Formula	Symmetry	System	Functional	Remark	Result
(0001)-oriented corundum-type gallia surface	-	film 4.5 angstroms in thickness	revTPSS	doubtful: it includes the strain energy of another functional's geometry	surface energy γ 1.16 J m-2
SnSiO4	Pmn21	(100) surface, 4.5 Å film	PBE+D3(BJ)	doubtful: the cell's symmetry or starting geometry may have kept it from a lower structure	ionization potential 6.91 eV
(100)-oriented Hf2GeSi3 surface	No. 5	film 4.4 angstroms in thickness	DFT-PBEsol	-	mean nearest-neighbour distance 2.508 Å; film thickness (nucleus to nucleus) 2.483 Å; minimum distance between any two atoms 2.427 Å
YSc2N3	Immm	(010) surface, 6.9 Å film	DFT (LDA)	doubtful: the gap is so narrow that the bands may be crossed or inverted	theoretical energy band gap 0.04 eV
Fe2PtNi	Pmmm	(110) surface, 4.3 Å film	WC	-	work function 4.84 eV
Hf2NbN3	No. 71	-	DFT-PBEsol	-	E_f -1.68 eV per atom
Al2PAs	No. 160	-	HSE06@PBE	-	theoretical energy band gap 2.06 eV
(010)-oriented Ta2NbC3 surface	No. 71	film 9.0 angstroms in thickness	DFT-PBE	-	mean nearest-neighbour distance 2.138 Å; film thickness (nucleus to nucleus) 6.821 Å; minimum distance between any two atoms 2.048 Å